crystal & symmetry & case & method & remark & result \\
\hline
Mo(110)/Cu(111) (bcc/fcc) contact with an interlayer of 15.5 O atoms per nm² & - & listed from the bottom up, matched at 11:14 surface cells, strained by up to 1.7%, each crystal's close-packed rows turned from the last one's by 4° & r²SCAN & an idealized interface & areal Bader charge density of the O -17.5 e/nm² \\
beta-silicon nitride & P6$_3$/m, #176 & Ag at an interstitial site, net spin 0 μB at charge -1 and 1 μB at charge -2 & DD-r²SCAN & one charge is never the lowest (negative U); such values missed their lab check & Franck–Condon shift d$_{FC}$ in charge state -1, from the geometry of charge state -2 1.59 eV; Huang–Rhys factor in charge state -1, starting from the geometry of charge state -2 38; ħω_eff, charge state q = -1, along the -1/-2 configuration coordinate 39 meV; ħω_eff, charge state q = -2, along the -1/-2 configuration coordinate 44 meV; free-to-bound emission linewidth at 0 K (hole capture in charge state -2) 0.43 eV \\
gas-phase ion-pair formation e⁻ + AlCl2(NHMe) → AlCl2⁻ + NHMe⁺ (rearranged) + e⁻ & - & - & CCSD(T)//ωB97X-D3(BJ) & not checked against measurements & reaction threshold energy from thermochemistry at 0 K 7.93 eV \\
4H-polytype SiC, (000$\bar{1}$) surface with bilayer steps, remaining dangling bonds terminated by H & - & reaction Cl* + H* → HCl(g) (recombinative desorption) at an atom of a step's edge and a top atom bonded to it (Si-Cl and C-H), 2.62 nm² cell & transition-state theory on RPBE//r²SCAN+rVV10 & r2SCAN+rVV10 missed its lab check on barriers; the products lie above the transition state; the saddle may be that of another motion & log₁₀ of the first-order rate constant for barrier crossing at 1100 °C, in s⁻¹ 3.3; log₁₀ of the first-order rate constant for barrier crossing at 1350 °C, in s⁻¹ 5.2; log₁₀ of the first-order rate constant for barrier crossing at 1600 °C, in s⁻¹ 6.5 \\
Si2N2O & Cmc21 & P on Si's site, in its lowest form at each charge & DD-r²SCAN & not checked against measurements & relaxation volume for q = +1, E$_F$ at the VBM -8.0 Å3; relaxation volume for q = +1, E$_F$ at the CBM 2.2 Å3; strain derivative of the defect formation energy, dE_f/dε, for biaxial tension in the (001) plane, q = +1, E$_F$ at the VBM 130 meV/%; formation energy strain slope, uniaxial tension ∥ [100], q = +1, E$_F$ − E$_{VBM}$ = 0 64 meV/% \\
amorphous InGaZnO4 of low density (4.75 g/cm³) & - & In atom (with a share of the trapped electrons; neighbours O at 2.15, 2.19 and 2.33 Å; nearest metal In at 2.87 Å; 2.96 Å from the defect) at an O vacancy holding one H (charge -1; as H on metal; the missing O was bonded to 2 In, 1 Ga and 1 Zn; nearest metals Ga at 1.7 Å, Zn at 2.6 Å, In at 2.6 Å, In at 3.0 Å and Zn at 3.4 Å) & HSE06 on r²SCAN geometries & such values missed their lab check, which had only other elements; a learned potential made the glass; it may ionize in a larger cell; metals trap two of the electrons, and in HSE06 such forms are almost never as stable as charge +1; includes a lasting rearrangement of the glass; the sign means little, as η is near 1 & quadrupole coupling constant C_Q of ¹¹⁵In 287 MHz; η (EFG) 0.96 \\
the gas-phase dissociative ionization e⁻ + SrBr2 → SrBr⁺ + Br + 2 e⁻ & - & - & B2GP-PLYP-D3(BJ)//ωB97X-D3(BJ) & not checked against measurements & reaction threshold energy from thermochemistry at 0 K 9.84 eV \\
gas-phase fragmentation of GeH$_3$Br⁺ to Br⁺ and neutral GeH$_3$ & - & - & ωB97M-V//ωB97X-D3(BJ) & not checked against measurements & reaction energy for dissociation at 0 K 4.98 eV \\
gaseous Rh(OMe)2 & - & name: dimethoxorhodium & PBE0-D3(BJ)//ωB97X-D3(BJ) & not checked against measurements & vertical ionisation energy (VIE) 8.42 eV; IE_ad (rearranged cation structure) 7.22 eV; vertical electron affinity 0.85 eV; adiabatic EA with rearrangement of the anion 1.64 eV; vertical detachment energy of the isomerized anion 2.04 eV \\
clean (100) surface of silicon with p(2×2) ordering of buckled dimers & - & surface Si atom (bonded to 3 Si, and to Si of the adsorbate; 0.2 Å below the adsorbate-free surface's top heavy atom) beside the adsorbed product of the step SiMe3Cl → SiMe3* + Cl*, coverage 0.85 per nm² & PBEsol ΔSCF on r²SCAN+rVV10 geometries & its lab check passed, but had no case like this; the product may have lower forms & silicon 2p3/2 ionisation energy referred to the adsorbate-free surface's vacuum level after calibration against a single measured line 104.28 eV; Si 2p3/2 chemical shift referenced to the substrate's own Si 2p3/2 line -0.06 eV \\
titanium aluminum nitride (Ti$_2$AlN) & P6$_3$/mmc, #194 & H at an interstitial site, most stable site without zero-point energy, H next to 1 Al and 3 Ti & r²SCAN & - & H LVM energy (lowest of 3 modes, fixed host) 163 meV; second-lowest of the three local vibrational mode energies of H (host atoms fixed) 163 meV; vibrational quantum hν of H in a rigid host (stiffest of three modes) 187 meV \\
dititanium nitride (Ti$_2$N) & P4$_2$/mnm, #136 & F at a vacancy trap on the N sublattice & r²SCAN+rVV10 on rescaled r²SCAN geometries & not checked against measurements & base-10 logarithm of the number of vacancies per host atom needed to bind half of the fluorine atoms at 100 °C -9.7; base-10 logarithm of the number of vacancies per host atom needed to bind half of the fluorine atoms at 400 °C -5.3; base-10 logarithm of the number of vacancies per host atom needed to bind half of the fluorine atoms at 800 °C -3.2 \\